Computed values

Zr11N16 (P-4) by DFT (r2SCAN) -> ΔH_f -1.57 eV atom⁻¹
FeSb2Se4 (C2/m) by r2SCAN+rVV10 -> ΔH_f -0.28 eV atom⁻¹
ZnBaAsF (P4/nmm) by DFT (r2SCAN) -> ΔH_f -2.12 eV atom⁻¹
Mn4Sr3NaO12 (P-3m1) by DFT (r2SCAN) -> ΔH_f -2.38 eV atom⁻¹
Sn7Sr16PoO32 (P2/m) by DFT (r2SCAN) -> ΔH_f -2.58 eV atom⁻¹
Heusler SnPd2Lu by DFT (r2SCAN) -> ΔH_f -0.89 eV atom⁻¹
Al4CuBiAg2O12 (Immm) by hybrid DFT (HSE06) -> ΔH_f -1.68 eV atom⁻¹
rubidium germanium bromide (R3c) by HSE06+D3 -> ΔH_f -1.17 eV atom⁻¹